Simulation summary

Formula  Symmetry  System  Theory  Remark  Energy stored in the relaxed damage [eV]
Sb2Te3  -  recoiling Te atom, tetradymite structure, bonded to 6 Sb, 140-atom cell at 0 K, at r2SCAN+rVV10's lattice, kicked about 3° off the line of one of its bonds, towards that neighbour, 3° from pointing at a bonded neighbour, 132° from the c axis, on a line that passes 0.2 Å from the Sb atom 3.2 Å ahead, one trajectory after a recoil of 9.09 eV  PBEsol on r²SCAN geometries  not checked against measurements  0.99
aluminum antimonide  #216  lattice Sb atom given an initial recoil energy, individual trajectory, 144-atom cell, T = 0 K, struck atom bound to 4 Al atoms and given 13.1 eV of kinetic energy, directed about 3° from [100] and 52° from the direction of a bonding partner, Al atom 4.7 Å forward along the recoil axis at a lateral offset of 2.0 Å  HSE06 on r²SCAN geometries  not checked against measurements  7.48
hafnium dioxide  -  lattice O atom given an initial recoil energy, baddeleyite, monoclinic, a < b < c, β = 99°, PKA with 3 Hf nearest bonded neighbours, 192 atoms, 0 K, PKA [0.56 1 0.7], angle to a bonded-neighbour direction 55°, impact parameter 0.8 Å relative to the O atom 2.7 Å ahead, ER = 35.7 eV, single trajectory  PBEsol on r²SCAN geometries  not checked against measurements  4.76
GaP  F-43m  recoiling Ga atom, bonded to 4 P, 144-atom cell at 0 K, kicked about 3° off [-1-1-1], 68° from pointing at a bonded neighbour, on a line that passes 2.1 Å from the P atom 4.0 Å ahead, one trajectory after a recoil of 9.95 eV  HSE06 on r²SCAN geometries  not checked against measurements  6.54
IGZO  -  lattice O atom given an initial recoil energy, layered, Ga/Zn-ordered structure, axes b < a < c, bonded to 1 Ga and 3 In, 182-atom cell at 0 K, kicked along [-1 0.76 0.51], 20° from pointing at a bonded neighbour, on a line that passes 0.8 Å from the In atom 2.1 Å ahead, one trajectory after a recoil of 29.7 eV  RPBE on r²SCAN geometries  not checked against measurements; may depend on the k-points and the cell's size  5.68